Relaxed structures from a DFT study of HNMe2 adsorbed on fluorinated α-Al2O3(0001), with 5.1 terminal F and 5.1 bridging F per nm²

They can include metastable forms and reference structures, such as a clean host or a free molecule. Learned potentials proposed many of the starting structures, and made any amorphous part.

A slab (Al56C2F28H7NO70), relaxed in r2SCAN+rVV10 with the first 42 atoms held:
164
Lattice="12.5758 0 0 -6.2879 10.891 0 0 0 32" pbc="T T F"
F 8.126 1.446 5.001
F 3.639 3.002 5.001
F -0.848 4.56 5
F 7.23 6.113 5.001
F 2.74 7.672 5
F -1.755 9.225 5
F 6.331 10.783 5
Al 0.031 0.167 6.603
Al 8.114 1.724 6.604
Al 3.624 3.28 6.603
Al -0.867 4.836 6.604
Al 7.217 6.391 6.604
Al 2.726 7.947 6.604
Al -1.766 9.503 6.603
F 8.436 0.029 7.319
F 3.944 1.585 7.319
F -0.547 3.14 7.318
F 7.538 4.697 7.318
F 3.046 6.253 7.318
F -1.444 7.808 7.318
F 6.639 9.364 7.318
O 11.106 0.622 7.385
O 1.325 1.072 7.357
O 6.614 2.178 7.385
O 9.409 2.628 7.357
O 2.123 3.734 7.385
O 4.918 4.184 7.357
O -2.368 5.29 7.385
O 0.427 5.74 7.357
O 5.716 6.846 7.385
O -4.065 7.295 7.357
O 1.225 8.402 7.385
O 4.02 8.852 7.357
O -3.267 9.957 7.385
O -0.472 10.407 7.357
Al 5.508 1.033 8.221
Al 1.017 2.589 8.221
Al 9.102 4.145 8.221
Al 4.61 5.701 8.221
Al 0.118 7.257 8.221
Al -4.372 8.813 8.221
Al 3.712 10.369 8.221
Al 2.659 0.468 8.545
Al 10.747 2.025 8.543
Al 6.256 3.581 8.539
Al 1.763 5.136 8.543
Al -2.725 6.694 8.54
Al 5.358 8.252 8.542
Al 0.869 9.807 8.543
O 4.289 0.108 9.469
O 6.812 0.528 9.485
O 9.612 0.897 9.463
O -0.202 1.665 9.47
O 2.321 2.079 9.486
O 5.118 2.456 9.466
O 7.877 3.229 9.454
O 10.41 3.643 9.477
O 0.628 4.011 9.469
O 3.39 4.777 9.468
O 5.912 5.195 9.489
O 8.713 5.572 9.465
O -1.097 6.335 9.467
O 1.425 6.751 9.491
O 4.223 7.122 9.469
O 6.983 7.889 9.47
O -3.066 8.305 9.487
O -0.267 8.68 9.469
O 2.494 9.441 9.468
O 5.018 9.856 9.49
O -4.766 10.232 9.473
Al 0.007 0.011 10.312
Al 8.103 1.574 10.293
Al 3.606 3.117 10.289
Al -0.885 4.674 10.293
Al 7.201 6.234 10.291
Al 2.715 7.791 10.291
Al -1.779 9.344 10.292
Al 5.383 1.026 10.82
Al 0.871 2.579 10.828
Al 8.971 4.147 10.809
Al 4.48 5.695 10.816
Al -0.009 7.256 10.818
Al -4.509 8.812 10.82
Al 3.578 10.368 10.83
O 8.347 0.136 11.63
O 11.165 0.499 11.625
O 6.661 2.068 11.629
O 9.177 2.511 11.605
O 2.169 3.621 11.626
O 7.457 4.812 11.643
O -2.318 5.189 11.62
O 0.208 5.598 11.649
O 5.763 6.735 11.636
O -1.519 7.918 11.65
O 1.273 8.297 11.641
O -3.219 9.846 11.63
O 1.102 0.924 11.653
O 3.867 1.69 11.65
O -0.638 3.245 11.659
O 4.696 4.039 11.653
O 2.968 6.359 11.651
O 8.29 7.156 11.651
O 3.797 8.706 11.659
O 6.56 9.467 11.672
O -0.689 10.262 11.656
Al 2.72 0.565 12.572
Al 10.773 2.107 12.615
Al 6.334 3.672 12.562
Al 1.829 5.232 12.567
Al -2.657 6.791 12.57
Al 5.425 8.346 12.587
Al 0.961 9.918 12.596
Al 7.997 1.561 12.891
Al 3.476 3.102 12.878
Al -1.017 4.665 12.881
Al 7.081 6.222 12.883
Al 2.577 7.795 12.881
Al -1.902 9.345 12.88
Al 6.131 10.887 12.921
F 9.563 1.125 13.628
O 6.868 0.424 13.735
O 2.373 1.97 13.734
O 10.456 3.557 13.743
O 5.974 5.077 13.736
O 1.487 6.637 13.74
O -3.006 8.198 13.73
O -0.413 1.525 13.767
F 5.036 2.565 13.816
O 7.655 3.084 13.752
F 0.556 4.128 13.804
O 3.163 4.613 13.76
F 8.64 5.679 13.797
O -1.317 6.188 13.754
F 4.152 7.208 13.791
O 6.769 7.725 13.778
F -0.347 8.788 13.821
O 2.286 9.289 13.806
O 5.065 9.717 13.792
F -4.841 10.34 13.819
O -2.221 10.853 13.762
Al 5.365 0.873 14.5
Al 0.872 2.432 14.506
Al 8.95 3.971 14.516
Al 4.465 5.514 14.466
Al -0.027 7.093 14.487
Al -4.507 8.652 14.489
Al 3.619 9.92 14.82
F 9.851 0.319 15.87
F 5.351 1.097 16.119
F 0.892 2.703 16.116
F 8.891 4.284 16.118
F 4.382 5.866 16.073
F -0.002 7.336 16.107
H 3.587 7.659 16.081
F -4.534 8.882 16.11
N 3.67 8.643 16.328
H 5.776 8.419 16.409
H 1.596 8.879 16.73
C 4.967 8.751 17.053
C 2.543 8.933 17.263
H 5.126 9.791 17.333
H 2.68 9.93 17.671
H 4.947 8.126 17.945
H 2.535 8.193 18.064

A slab (Al56C2F28H7NO70), relaxed in r2SCAN+rVV10 with the first 42 atoms held:
164
Lattice="12.5758 0 0 -6.2879 10.891 0 0 0 32" pbc="T T F"
F 8.126 1.446 5.001
F 3.639 3.002 5.001
F -0.848 4.56 5
F 7.23 6.113 5.001
F 2.74 7.672 5
F -1.755 9.225 5
F 6.331 10.783 5
Al 0.031 0.167 6.603
Al 8.114 1.724 6.604
Al 3.624 3.28 6.603
Al -0.867 4.836 6.604
Al 7.217 6.391 6.604
Al 2.726 7.947 6.604
Al -1.766 9.503 6.603
F 8.436 0.029 7.319
F 3.944 1.585 7.319
F -0.547 3.14 7.318
F 7.538 4.697 7.318
F 3.046 6.253 7.318
F -1.444 7.808 7.318
F 6.639 9.364 7.318
O 11.106 0.622 7.385
O 1.325 1.072 7.357
O 6.614 2.178 7.385
O 9.409 2.628 7.357
O 2.123 3.734 7.385
O 4.918 4.184 7.357
O -2.368 5.29 7.385
O 0.427 5.74 7.357
O 5.716 6.846 7.385
O -4.065 7.295 7.357
O 1.225 8.402 7.385
O 4.02 8.852 7.357
O -3.267 9.957 7.385
O -0.472 10.407 7.357
Al 5.508 1.033 8.221
Al 1.017 2.589 8.221
Al 9.102 4.145 8.221
Al 4.61 5.701 8.221
Al 0.118 7.257 8.221
Al -4.372 8.813 8.221
Al 3.712 10.369 8.221
Al 2.66 0.469 8.545
Al 10.746 2.025 8.543
Al 6.257 3.581 8.539
Al 1.763 5.136 8.543
Al -2.725 6.694 8.54
Al 5.357 8.251 8.542
Al 0.869 9.807 8.543
O 4.289 0.108 9.47
O 6.813 0.528 9.486
O 9.611 0.897 9.464
O -0.201 1.667 9.468
O 2.322 2.079 9.488
O 5.119 2.456 9.467
O 7.877 3.229 9.455
O 10.41 3.643 9.477
O 0.629 4.012 9.47
O 3.39 4.776 9.469
O 5.912 5.195 9.489
O 8.712 5.572 9.465
O -1.098 6.335 9.467
O 1.425 6.75 9.491
O 4.221 7.122 9.469
O 6.983 7.889 9.47
O -3.067 8.305 9.488
O -0.268 8.679 9.469
O 2.494 9.441 9.469
O 5.018 9.856 9.489
O -4.766 10.233 9.473
Al 0.007 0.013 10.308
Al 8.103 1.573 10.297
Al 3.608 3.116 10.29
Al -0.885 4.674 10.293
Al 7.2 6.235 10.291
Al 2.714 7.791 10.293
Al -1.779 9.344 10.294
Al 5.386 1.024 10.822
Al 0.874 2.58 10.827
Al 8.97 4.147 10.808
Al 4.48 5.695 10.817
Al -0.011 7.255 10.819
Al -4.509 8.813 10.82
Al 3.579 10.368 10.83
O 8.35 0.131 11.637
O 11.169 0.505 11.616
O 6.664 2.065 11.63
O 9.178 2.51 11.605
O 2.17 3.621 11.631
O 7.457 4.813 11.642
O -2.32 5.188 11.619
O 5.761 6.738 11.635
O 1.273 8.294 11.643
O -3.22 9.847 11.631
O 1.104 0.926 11.655
O 3.869 1.69 11.65
O -0.636 3.246 11.658
O 4.696 4.039 11.653
O 0.207 5.597 11.65
O 2.967 6.356 11.655
O 8.286 7.158 11.653
O -1.522 7.918 11.652
O 3.795 8.706 11.659
O 6.56 9.47 11.671
O -0.689 10.259 11.656
Al 2.724 0.566 12.574
Al 10.775 2.11 12.609
Al 6.337 3.669 12.563
Al 1.826 5.228 12.572
Al -2.661 6.79 12.571
Al 5.42 8.355 12.587
Al 0.962 9.911 12.602
Al 12.425 0.004 12.912
Al 8.002 1.555 12.898
Al 3.481 3.104 12.881
Al -1.019 4.667 12.88
Al 7.075 6.225 12.881
Al 2.574 7.783 12.884
Al -1.904 9.344 12.882
F 9.582 1.122 13.625
O 6.869 0.419 13.735
O 2.377 1.971 13.736
O 10.457 3.557 13.742
O 5.974 5.074 13.73
O 1.478 6.63 13.742
O -3.012 8.199 13.733
O -0.411 1.528 13.769
F 5.041 2.564 13.813
O 7.659 3.081 13.753
F 0.556 4.127 13.807
O 3.165 4.613 13.771
F 8.636 5.681 13.797
O -1.323 6.188 13.752
F 4.148 7.208 13.792
O 6.757 7.729 13.778
F -0.35 8.787 13.822
O 2.286 9.266 13.814
O 5.058 9.745 13.783
F -4.843 10.341 13.822
O -2.219 10.853 13.764
Al 5.369 0.871 14.504
Al 0.876 2.433 14.504
Al 8.951 3.973 14.517
Al 4.47 5.515 14.469
Al -0.035 7.093 14.49
Al -4.516 8.65 14.49
Al 3.603 9.938 14.812
F 9.473 0.27 15.863
H 4.488 7.86 16.047
F 5.333 1.114 16.119
F 0.884 2.684 16.118
F 8.9 4.29 16.117
F 4.473 5.892 16.073
F -0.036 7.323 16.11
F -4.563 8.88 16.111
N 4.045 8.736 16.315
H 2.181 7.737 16.483
H 5.892 9.742 16.634
C 2.836 8.356 17.092
C 5.019 9.433 17.206
H 2.306 9.261 17.382
H 4.534 10.306 17.633
H 3.123 7.794 17.981
H 5.343 8.755 17.995
